First-principles data

| crystal | space group | functional | remark | net magnetization [μB/atom] |
|---|---|---|---|---|
| Co₄Ta₅Te₆ | P-3m1 | r²SCAN+rVV10 | the magnetic order is undecided | 0.05 |
| F₆Mn₃Rb₂ | R-3m | r²SCAN+U | the magnetic order is undecided | 0.00 |
| CoCs₂O₄Si | Cmc2₁ | PBE | - | 0.00 |
| K3NiS3 | C2/m | r2SCAN | - | 0.00 |
| B₂KNbO₆ | Pmn2₁ | r2SCAN | - | 0.00 |
| Cl₄NaTi | Cmcm | r²SCAN+rVV10 | - | 0.00 |
| CuO₃Ru | C2 | r2SCAN | - | 0.00 |
| FeO₃Rb₂ | Cmcm | r2SCAN | - | 0.00 |
| PaPbSb | P4/nmm | r²SCAN+rVV10 | - | 0.00 |
| CsNb₃Te₃ | P6₃/m | r²SCAN+rVV10 | - | 0.00 |
| AgCuB2Se4 | I-4 | HSEsol | - | 0.00 |
| Ni9Si2O15 | P1 | r²SCAN+U | - | 0.08 |
| FeO₁₆PbU₆ | Fm-3m | r²SCAN+U+rVV10 | the magnetic order is undecided | 0.17 |
| double perovskite Ca2FeWO6 | P21/c | r2SCAN | the magnetic order is undecided | 0.40 |
| PbPdO2 | Imma | PBE | - | 0.00 |
| Cl₆CsTa | C2/c | HSEsol | - | 0.00 |
| CdLi₄S₇Sn₂ | Cc | r2SCAN | - | 0.00 |
| Cd₂InNaS₄ | Cm | r²SCAN+rVV10 | - | 0.00 |
| Al₂CaO₆Th | Imm2 | HSE06 | - | 0.00 |
| BiClO₂Sr | I4mm | r²SCAN+rVV10 | - | 0.00 |
| Ga₂MgNi | Fm-3m | r2SCAN | - | 0.00 |
| AsCrPt₅ | P4/mmm | PBE | - | 0.46 |
| Ba₄O₉Rb₂Si₂ | I4/m | r2SCAN | - | 0.00 |
| Ac₂S₂Se | Pnma | r²SCAN+D4 | - | 0.00 |